DFT (r2SCAN) run on CoPtTi4 in #123 finished: elastic stiffness coefficient c13 = 125.4 GPa, elastic stiffness coefficient c33 = 208.9 GPa, elastic stiffness coefficient c44 = 93.91 GPa, largest local spin magnetic moment μ_spin = 1.272 μ_B, Poisson's ratio (Voigt–Reuss–Hill average) = 0.295, longitudinal sound velocity v_l (polycrystalline) = 5.590 km s⁻¹
rev-vdW-DF2 run on 1T-hafnium(IV) telluride finished: elastic stiffness coefficient c13 = 11.75 GPa, elastic stiffness coefficient c33 = 40.80 GPa, elastic stiffness coefficient c44 = 17.17 GPa, Poisson's ratio (Voigt–Reuss–Hill average) = 0.195